Formula & Space group & Theory & Result \\
\hline
Ce$_2$Ni$_3$Ru$_3$B$_4$ & P6/mmm & DFT (r2SCAN) & density ρ 9.01 g/cm^3; energy relative to the most stable decomposition products 98 meV atom⁻¹; cohesive energy E$_c$ 5.92 eV per atom; total DOS at the Fermi energy 0.65 per eV per atom \\
Sc$_2$Mo & P4/nmm & DFT (r2SCAN) & shear modulus μ 45 GPa; E 115 GPa \\